Computed values

Compound & System & Method & Remark & Result \\
\hline
reaction CpNi(NO)(g) + HI(g) → NiI(NO)(g) + C5H6(g) & - & transition-state theory with Eckart tunneling on PBE0-D3(BJ)//ωB97X-D3(BJ) & the same calculation in ωB97M-V missed its lab check on rates; spin-contaminated & base-10 logarithm of the limiting high-pressure rate constant k$_∞$ in cm³ molecule⁻¹ s⁻¹ at 100 °C -20.4; base-10 logarithm of the limiting high-pressure rate constant k$_∞$ in cm³ molecule⁻¹ s⁻¹ at 200 °C -18.6; base-10 logarithm of the limiting high-pressure rate constant k$_∞$ in cm³ molecule⁻¹ s⁻¹ at 300 °C -17.4; base-10 logarithm of the limiting high-pressure rate constant k$_∞$ in cm³ molecule⁻¹ s⁻¹ at 400 °C -16.5 \\
amorphous Ga-Zn oxide (Ga:Zn = 1:1) & O atom (of a hydroxyl; neighbours Zn at 1.94 Å (which has 4 O), Zn at 2.08 Å (4 O), Zn at 2.20 Å (4 O); H at 0.968 Å; 0.97 Å from the defect) at interstitial H (charge +1; as a hydroxyl; nearest metals Zn at 2.3 Å, Zn at 2.4 Å, Zn at 2.4 Å, Zn at 2.6 Å and Ga at 3.6 Å) & LAK on r2SCAN geometries & such values missed their lab check; a learned potential made the glass & C_Q(¹⁷O) -6.24 MHz; η (EFG) 0.47 \\
the reaction CH3CH2I* → C2H5* + I* on Ru(0001) precovered with 1.9 (EtCp) per nm² & 1.59 nm² cell & rev-vdW-DF2 & this method missed its lab check on clean surfaces' barriers; the clean surface's cell may differ in width; further bonds break past the saddle & TS energy shift, covered minus clean surface, gas-referenced 0.25 eV \\
amorphous In-Ga oxide (In:Ga = 1:2) & O atom (bonded to 1 In and 2 Ga; 2.90 Å from the defect) (the lower in coupling of 2 such) at an O vacancy holding two H (charge 0; as two H on metals; the missing O was bonded to 2 In and 1 Ga; nearest metals Ga at 1.9 Å, Ga at 2.7 Å, In at 2.9 Å, Ga at 3.2 Å and In at 3.3 Å) & LAK on r2SCAN geometries & such values missed their lab check; a learned potential made the glass & C_Q(¹⁷O) 4.19 MHz \\